Calculated properties

r2SCAN+rVV10 run on triclinic InGa6AlSb8 (space group P1), neutral antimony monovacancy (site 3 of 8), 32 atoms per supercell finished: calculated gap between filled and empty levels = 0.000 eV
r2SCAN+D3(BJ) run on rhombohedral CdHg3Se2Te2 (space group R3m), neutral mercury monovacancy (next to 1 Se and 3 Te), 32 atoms per supercell finished: calculated gap between filled and empty levels = 0.000 eV
rev-vdW-DF2 run on C40 chromium disilicide (space group P6_222), substitutional iron impurity at the silicon site, substituted fraction x = 1/18 finished: calculated gap between filled and empty levels = 0.000 eV
DFT (LDA) run on monoclinic Cd2Zn2Se3Te (space group Pm), substitutional thallium impurity at the cadmium site (next to 4 Se), dopant: Tl, 25% finished: calculated gap between filled and empty levels = 0.000 eV
SOGGA run on tetragonal Sr2Cu2SSeF2 (space group P4mm), neutral antisite copper on the selenium sublattice, 32 atoms per supercell finished: calculated gap between filled and empty levels = 0.000 eV
r2SCAN+SOC run on monoclinic In4NPAs2 (space group Pm), substitutional cadmium impurity at the indium site (site 1 of 4), substituted fraction x = 1/16 finished: calculated gap between filled and empty levels = 0.000 eV
HSE06+SOC run on monoclinic RbScCr2O8 (space group C2/m), neutral hydrogen interstitial, 48 atoms per supercell finished: calculated gap between filled and empty levels = 2.388 eV, net spin moment of the cell = 1 μB, largest spin moment on one atom = 0.946 μB, largest orbital moment on one atom, in size = 0.017 μB
MGGAC run on molybdenite (molybdenum disulfide) (space group P6_3/mmc), substitutional cobalt impurity at the molybdenum site, substituted fraction x = 1/8 finished: calculated gap between filled and empty levels = 0.000 eV